formula	case	functional	remark	result
polar orthorhombic ZrO2 whose cation sites are 6.25% Y and 3.12% Si, with 1.56% of the O sites vacant to compensate	fully relaxed (zero stress), one Zr29Y2SiO63 SQS realization, single ferroelectric domain, Voigt axes 1 ∥ long lattice vector and 3 ∥ P counted from fluorite	PBEsol	not checked against measurements	stiffness coefficient C11 318 GPa; stiffness coefficient C22 355 GPa; stiffness coefficient C33 355 GPa; stiffness coefficient C23 123 GPa; stiffness coefficient C13 110 GPa; stiffness coefficient C12 131 GPa
wurtzite Al0.67Sc0.33N with 8.33% B on the cation sublattice	cell and ions relaxed to zero stress, one Al28Sc16B4N48 SQS cell, single ferroelectric domain	r2SCAN	not checked against measurements	stiffness coefficient C11 302 GPa; stiffness coefficient C12 149 GPa; stiffness coefficient C13 122 GPa; stiffness coefficient C33 197 GPa; stiffness coefficient C44 98 GPa
polar orthorhombic (Pca21) ZrO2 with Ce on 12.5% of the cation sites	(001) layer strained biaxially by +2%, random alloy modelled by a single Zr28Ce4O64 SQS, no domain walls, long axis as 1 and polarization direction as 3, fluorite taken as the nonpolar reference	PBEsol	not checked against measurements	stiffness coefficient C11 233 GPa; stiffness coefficient C22 337 GPa; stiffness coefficient C33 322 GPa; stiffness coefficient C23 113 GPa; stiffness coefficient C13 78 GPa; stiffness coefficient C12 78 GPa
wurtzite GaN co-doped with Mg (8.33% of cation sites) and Nb (4.17% of cation sites)	cell and ions relaxed to zero stress, one Ga42Mg4Nb2N48 SQS cell, single ferroelectric domain	r2SCAN	not checked against measurements	stiffness coefficient C11 331 GPa; stiffness coefficient C12 128 GPa; stiffness coefficient C13 99 GPa; stiffness coefficient C33 350 GPa; stiffness coefficient C44 89 GPa
polar orthorhombic (Pca21) Hf0.5Zr0.5O2 with Ge on 6.25% of the cation sites	(001) layer strained biaxially by +1%, random alloy modelled by a single Hf15Zr15Ge2O64 SQS, no domain walls, long axis as 1 and polarization direction as 3, fluorite taken as the nonpolar reference	r2SCAN+rVV10	not checked against measurements	stiffness coefficient C11 259 GPa; stiffness coefficient C22 374 GPa; stiffness coefficient C33 371 GPa; stiffness coefficient C23 127 GPa; stiffness coefficient C13 76 GPa; stiffness coefficient C12 93 GPa
polar orthorhombic Hf0.5Zr0.5O2 (space group 29) with cation-site Ga at 6.25% and compensating O vacancies on 1.56% of the O sublattice	(001) layer strained biaxially by -1%, random alloy modelled by a single Hf15Zr15Ga2O63 SQS, no domain walls, long axis as 1 and polarization direction as 3, fluorite taken as the nonpolar reference	r2SCAN	not checked against measurements	stiffness coefficient C11 361 GPa; stiffness coefficient C22 399 GPa; stiffness coefficient C33 411 GPa; stiffness coefficient C23 141 GPa; stiffness coefficient C13 108 GPa; stiffness coefficient C12 154 GPa
polar orthorhombic ZrO2 whose cation sites are 12.5% Gd and 6.25% Ti, with 3.12% of the O sites vacant to compensate	fully relaxed (zero stress), one Zr26Gd4Ti2O62 SQS realization, single ferroelectric domain, Voigt axes 1 ∥ long lattice vector and 3 ∥ P counted from fluorite	HSE06	not checked against measurements; the polar phase is strongly distorted	stiffness coefficient C11 333 GPa; stiffness coefficient C22 381 GPa; stiffness coefficient C33 382 GPa; stiffness coefficient C23 125 GPa; stiffness coefficient C13 101 GPa; stiffness coefficient C12 130 GPa
wurtzite Al0.75Sc0.25N doped with Si (18.8% of cation sites), charge-compensated by cation vacancies (6.25% of cation sites)	cell and ions relaxed to zero stress, one Al24Sc12Si9N48 SQS cell, single ferroelectric domain	LDA	not checked against measurements	stiffness coefficient C11 306 GPa; stiffness coefficient C12 151 GPa; stiffness coefficient C13 117 GPa; stiffness coefficient C33 190 GPa; stiffness coefficient C44 103 GPa
wurtzite GaN with Gd on 33.3% of the cation sites	(0001) film at -3% biaxial strain, one quasi-random Ga32Gd16N48 cell, single domain	r2SCAN+rVV10	not checked against measurements	stiffness coefficient C11 222 GPa; stiffness coefficient C12 124 GPa; stiffness coefficient C13 123 GPa; stiffness coefficient C33 272 GPa; stiffness coefficient C44 35 GPa
wurtzite ZnO with 25% Be on the cation sublattice	cell and ions relaxed to zero stress, one Zn36Be12O48 SQS cell, single ferroelectric domain	LDA	not checked against measurements	stiffness coefficient C11 254 GPa; stiffness coefficient C12 139 GPa; stiffness coefficient C13 122 GPa; stiffness coefficient C33 268 GPa; stiffness coefficient C44 52 GPa
wurtzite GaN with Zn on 8.33% of the cation sites and Hf on 8.33% of the cation sites	(0001) film at 0% biaxial strain, one quasi-random Ga40Zn4Hf4N48 cell, single domain	r2SCAN+rVV10	not checked against measurements	stiffness coefficient C11 330 GPa; stiffness coefficient C12 139 GPa; stiffness coefficient C13 109 GPa; stiffness coefficient C33 336 GPa; stiffness coefficient C44 86 GPa
Hf0.5Zr0.5O2 with molybdenum on 12.5% of its cation sites and charge-compensating vacancies on 6.25% of its cation sites, in the polar orthorhombic Pca2_1 phase	fully relaxed (zero stress), one Zr14Hf12Mo4O64 SQS realization, single ferroelectric domain, Voigt axes 1 ∥ long lattice vector and 3 ∥ P counted from fluorite	r2SCAN	not checked against measurements; the polar phase is strongly distorted	stiffness coefficient C11 166 GPa; stiffness coefficient C22 276 GPa; stiffness coefficient C33 269 GPa; stiffness coefficient C23 101 GPa; stiffness coefficient C13 36 GPa; stiffness coefficient C12 85 GPa
wurtzite GaN co-doped with Ca (16.7% of cation sites) and Zr (16.7% of cation sites)	cell and ions relaxed to zero stress, one Ga32Ca8Zr8N48 SQS cell, single ferroelectric domain	LDA	not checked against measurements	stiffness coefficient C11 245 GPa; stiffness coefficient C12 130 GPa; stiffness coefficient C13 118 GPa; stiffness coefficient C33 214 GPa; stiffness coefficient C44 63 GPa
polar orthorhombic Hf0.5Zr0.5O2 (space group 29) with cation-site Ba at 6.25% and compensating O vacancies on 3.12% of the O sublattice	(111) layer strained biaxially by +2%, random alloy modelled by a single Hf15Zr15Ba2O62 SQS, no domain walls, long axis as 1 and polarization direction as 3, fluorite taken as the nonpolar reference	LDA	not checked against measurements; the polar phase is strongly distorted	stiffness coefficient C11 309 GPa; stiffness coefficient C22 341 GPa; stiffness coefficient C33 348 GPa; stiffness coefficient C23 103 GPa; stiffness coefficient C13 94 GPa; stiffness coefficient C12 106 GPa
wurtzite Al0.75Sc0.25N with 50% Ga on the cation sublattice	cell and ions relaxed to zero stress, one Ga24Sc12Al12N48 SQS cell, single ferroelectric domain	r2SCAN	not checked against measurements	stiffness coefficient C11 310 GPa; stiffness coefficient C12 140 GPa; stiffness coefficient C13 120 GPa; stiffness coefficient C33 269 GPa; stiffness coefficient C44 89 GPa
polar orthorhombic (Pca21) HfO2	(011) film at +2% biaxial strain, single domain, axis 1 the long one and 3 along the polarization as counted from fluorite	r2SCAN	not checked against measurements	stiffness coefficient C11 247 GPa; stiffness coefficient C22 380 GPa; stiffness coefficient C33 380 GPa; stiffness coefficient C23 112 GPa; stiffness coefficient C13 54 GPa; stiffness coefficient C12 89 GPa
polar Pca2₁ ZrO2 with anion-site N at 6.25% and charge-compensating O vacancies at 3.12% of the O sites	unstressed Zr32O58N4 supercell, single-domain, long axis labelled 1, positive 3 along the polarization relative to the fluorite parent phase	LDA	not checked against measurements; the polar phase is strongly distorted; a more distorted form of the stress-free polar phase is lower	stiffness coefficient C11 374 GPa; stiffness coefficient C22 428 GPa; stiffness coefficient C33 418 GPa; stiffness coefficient C23 149 GPa; stiffness coefficient C13 126 GPa; stiffness coefficient C12 155 GPa
wurtzite ZnO co-doped with Na (8.33% of cation sites) and In (8.33% of cation sites)	cell and ions relaxed to zero stress, one Zn40Na4In4O48 SQS cell, single ferroelectric domain	r2SCAN	not checked against measurements	stiffness coefficient C11 186 GPa; stiffness coefficient C12 115 GPa; stiffness coefficient C13 101 GPa; stiffness coefficient C33 174 GPa; stiffness coefficient C44 35 GPa
wurtzite Al0.75Sc0.25N doped with Zr (12.5% of cation sites), charge-compensated by cation vacancies (4.17% of cation sites)	cell and ions relaxed to zero stress, one Al28Sc12Zr6N48 SQS cell, single ferroelectric domain	r2SCAN+rVV10	not checked against measurements	stiffness coefficient C11 281 GPa; stiffness coefficient C12 159 GPa; stiffness coefficient C13 124 GPa; stiffness coefficient C33 199 GPa; stiffness coefficient C44 108 GPa
polar orthorhombic ZrO2 (space group 29) with cation-site Co at 6.25% and compensating O vacancies on 3.12% of the O sublattice	fully relaxed (zero stress), one Zr30Co2O62 SQS realization, single ferroelectric domain, Voigt axes 1 ∥ long lattice vector and 3 ∥ P counted from fluorite	r2SCAN+rVV10	not checked against measurements	stiffness coefficient C11 332 GPa; stiffness coefficient C22 357 GPa; stiffness coefficient C33 366 GPa; stiffness coefficient C23 123 GPa; stiffness coefficient C13 105 GPa; stiffness coefficient C12 130 GPa
polar o-ZrO2 co-doped on the cation sublattice with Gd (3.12%) and Ta (3.12%)	fully relaxed (zero stress), one Zr30GdTaO64 SQS realization, single ferroelectric domain, Voigt axes 1 ∥ long lattice vector and 3 ∥ P counted from fluorite	PBEsol	not checked against measurements	stiffness coefficient C11 356 GPa; stiffness coefficient C22 371 GPa; stiffness coefficient C33 357 GPa; stiffness coefficient C23 124 GPa; stiffness coefficient C13 110 GPa; stiffness coefficient C12 143 GPa
Pca2₁ ZrO2 with 12.5% Y on cation sites and compensating vacancies on 3.12% of O sites, dopants filling adjacent cation planes perpendicular to the b axis in turn	unstressed Zr28Y4O62 supercell, single-domain, long axis labelled 1, positive 3 along the polarization relative to the fluorite parent phase	LDA	not checked against measurements; the polar phase is strongly distorted	stiffness coefficient C11 291 GPa; stiffness coefficient C22 403 GPa; stiffness coefficient C33 385 GPa; stiffness coefficient C23 132 GPa; stiffness coefficient C13 85 GPa; stiffness coefficient C12 118 GPa
polar orthorhombic ZrO2 (space group 29) with cation-site Zn at 3.12% and compensating O vacancies on 1.56% of the O sublattice	(111) layer strained biaxially by -2%, random alloy modelled by a single Zr31ZnO63 SQS, no domain walls, long axis as 1 and polarization direction as 3, fluorite taken as the nonpolar reference	r2SCAN+rVV10	not checked against measurements	stiffness coefficient C11 397 GPa; stiffness coefficient C22 380 GPa; stiffness coefficient C33 364 GPa; stiffness coefficient C23 127 GPa; stiffness coefficient C13 126 GPa; stiffness coefficient C12 163 GPa
polar orthorhombic (Pca21) ZrO2 with Ga on 6.25% of the cation sites and compensating vacancies on 1.56% of the O sites	(001) film at +3% biaxial strain, one quasi-random Zr30Ga2O63 cell, single domain, axis 1 the long one and 3 along the polarization as counted from fluorite	LDA	not checked against measurements	stiffness coefficient C11 226 GPa; stiffness coefficient C22 336 GPa; stiffness coefficient C33 334 GPa; stiffness coefficient C23 115 GPa; stiffness coefficient C13 85 GPa; stiffness coefficient C12 60 GPa
wurtzite AlN with Ca on 25% of the cation sites and Ti on 25% of the cation sites	stress-free, one quasi-random Al24Ca12Ti12N48 cell, single domain	PBEsol	not checked against measurements	stiffness coefficient C11 236 GPa; stiffness coefficient C12 129 GPa; stiffness coefficient C13 113 GPa; stiffness coefficient C33 177 GPa; stiffness coefficient C44 73 GPa
wurtzite GaN with Sc on 25% of the cation sites	(0001) film at +2% biaxial strain, one quasi-random Ga36Sc12N48 cell, single domain	r2SCAN+rVV10	not checked against measurements	stiffness coefficient C11 280 GPa; stiffness coefficient C12 123 GPa; stiffness coefficient C13 112 GPa; stiffness coefficient C33 228 GPa; stiffness coefficient C44 89 GPa
polar orthorhombic (Pca21) Hf0.5Zr0.5O2 with Te on 3.12% of the cation sites	fully relaxed (zero stress), one Zr16Hf15TeO64 SQS realization, single ferroelectric domain, Voigt axes 1 ∥ long lattice vector and 3 ∥ P counted from fluorite	PBEsol	not checked against measurements	stiffness coefficient C11 371 GPa; stiffness coefficient C22 378 GPa; stiffness coefficient C33 368 GPa; stiffness coefficient C23 127 GPa; stiffness coefficient C13 115 GPa; stiffness coefficient C12 149 GPa
wurtzite Zn0.67Mg0.33O with Sr on 4.17% of the cation sites	stress-free, one quasi-random Zn30Mg16Sr2O48 cell, single domain	LDA	not checked against measurements	stiffness coefficient C11 203 GPa; stiffness coefficient C12 124 GPa; stiffness coefficient C13 111 GPa; stiffness coefficient C33 187 GPa; stiffness coefficient C44 40 GPa
polar orthorhombic (Pca21) ZrO2 with Sn on 3.12% of the cation sites and uncompensated vacancies on 1.56% of the O sites	stress-free, one quasi-random Zr31SnO63 cell, single domain, axis 1 the long one and 3 along the polarization as counted from fluorite	r2SCAN+rVV10	not checked against measurements	stiffness coefficient C11 356 GPa; stiffness coefficient C22 362 GPa; stiffness coefficient C33 360 GPa; stiffness coefficient C23 119 GPa; stiffness coefficient C13 101 GPa; stiffness coefficient C12 133 GPa
wurtzite GaN with 50% Er on the cation sublattice	cell and ions relaxed to zero stress, one Ga24Er24N48 SQS cell, single ferroelectric domain	HSE06	not checked against measurements	stiffness coefficient C11 203 GPa; stiffness coefficient C12 120 GPa; stiffness coefficient C13 114 GPa; stiffness coefficient C33 165 GPa; stiffness coefficient C44 70 GPa
wurtzite AlN co-doped with Ca (25% of cation sites) and Ge (25% of cation sites)	cell and ions relaxed to zero stress, one Al24Ca12Ge12N48 SQS cell, single ferroelectric domain	r2SCAN+rVV10	not checked against measurements	stiffness coefficient C11 257 GPa; stiffness coefficient C12 122 GPa; stiffness coefficient C13 103 GPa; stiffness coefficient C33 252 GPa; stiffness coefficient C44 79 GPa
polar orthorhombic ZrO2 whose cation sites are 3.12% Al and 3.12% Ga, with 1.56% of the O sites vacant to compensate	fully relaxed (zero stress), one Zr30AlGaO63 SQS realization, single ferroelectric domain, Voigt axes 1 ∥ long lattice vector and 3 ∥ P counted from fluorite	HSE06	not checked against measurements	stiffness coefficient C11 298 GPa; stiffness coefficient C22 387 GPa; stiffness coefficient C33 398 GPa; stiffness coefficient C23 132 GPa; stiffness coefficient C13 89 GPa; stiffness coefficient C12 116 GPa